Simulation summary

amorphous InGaO_x (In/Ga = 1/5), Ga atom (with a share of the trapped electrons; neighbours O at 1.96, 1.97, 2.00 and 2.05 Å; nearest metal Ga at 2.50 Å; 1.79 Å from the defect) at an O vacancy (charge 0; the missing O was bonded to 3 Ga; nearest metals Ga at 1.4 Å, Ga at 1.8 Å, Ga at 2.2 Å, Ga at 3.4 Å and Ga at 3.4 Å) by HSE06 ΔSCF on r²SCAN geometries (remark: not checked against measurements; a learned potential made the glass) → Ga 2p binding energy relative to the average for gallium in the defect-free film -0.43 eV
hexagonal GaN, In-on-Ga substitution adjacent to a Ga vacancy defect, charge -1, spin 1, about Cs symmetry, nucleus: N with 2 Ga at 1.85 Å and 1 In at 2.04 Å, 3.3 Å from the atom with the most spin by r²SCAN on HSE06 geometries → C_Q(¹⁴N) -1.13 MHz, atomic spin population (Voronoi partitioning) 0.150 electrons
unsupported (001) thin film of β-phase (C2/m) Ga2O3 with a thickness of 6 cation layers, 2×1, NH groups on 2 O sites per face per 37 Å² cell, cell for indices 12.2 × 3.0 × 5.8 Å by r²SCAN+rVV10 (remark: not checked against measurements) → cation layer 1 effective coordination number (layers numbered from the surface, mean of top and bottom) 4.3
α-Al2O3, Zr-on-Al substitution adjacent to a Zr-on-Al substitution, charge -2, atom: Al with 6 O at 1.72 to 2.07 Å, 3.3 Å from the defect by r²SCAN ΔSCF (remark: such values missed their lab check, which had only other elements) → E_B(Al 2p) − E_B(Al 2p, perfect crystal) -1.23 eV, Al 2p initial-state CLS vs. defect-free bulk -1.12 eV, final-state relaxation contribution to the Al 2p BE shift from the perfect-lattice value -0.11 eV